Calculated properties

## InAl4PAs4 [R3m, rhombohedral]
PET-OMat-S+D3(BJ) (machine-learned potential) results
bulk modulus: 71 GPa

## PtB [P4/nmm, tetragonal]
DFT-r2SCAN results
remark: doubtful
300 K lattice-scattering resistivity in the basal plane: 13.30 μΩ·cm
conduction-electron mean free path at 300 K: 6.576 nm

## Sc4Au6CuPd [I4mm, tetragonal]
DFT-HSE06 results
electronic DOS in a window of about ±0.4 eV centered on the Fermi energy: 0.316 states/eV per atom

## GaCl2Br [C2/m], at 3 GPa
PBEsol+D3(BJ) results
atomic volume: 24 Å³ per atom

## CaMgSb [I4/mmm, tetragonal]
PET-OMAD-S (machine-learned potential) results
atomic volume: 26 Å³ per atom

## white tin (Sn), +3% uniaxial strain along [110], other dimensions held
DFT-r2SCAN results
average nearest-neighbor distance ⟨d_NN⟩: 3.080 angstrom
shortest Sn–X distance (X in the first shell): 3.080 angstrom
longest center-to-vertex distance in the Sn coordination polyhedron: 3.214 angstrom

## MnBeZn2O4 [I-42m, tetragonal], -0.8% uniaxial strain along [110]
PET-OMat-S (machine-learned potential) results
remark: without LO-TO splitting
ω_max(Γ): 647 cm-1

## Zr4C3N [Cmmm]
DFT-PBEsol results
atomic volume: 13 Å³ per atom

## RaAuSeF [P4/nmm]
HSE12s results
computed electronic band gap: 1.1 eV

## LaRu2GeP [I4mm, tetragonal], on the lattice of SrRu2GeP
DFT-r2SCAN results
electronic DOS in a window of about ±0.2 eV centered on the Fermi energy: 0.446 states/eV per atom
intraband plasma frequency ω_p (isotropic average): 3.797 eV
free-carrier plasma energy in the ab plane: 3.073 eV
intraband plasma energy for polarisation parallel to the c axis: 4.936 eV
directionally averaged resistivity–mean free path product: 17.78 10⁻¹⁶ Ω m²
in-plane ρλ product: 24.22 10⁻¹⁶ Ω m²

## B2 CoAl, +2% biaxial strain in the (111) plane
DFT-PBEsol results
remark: without LO-TO splitting
ω_max(Γ): 349 cm-1

## Ag3BiS2Te2 [C2, monoclinic]
DFT-PBEsol results
frequency of the lowest Γ-point optical mode (negative values denote imaginary frequencies): 30.32 cm-1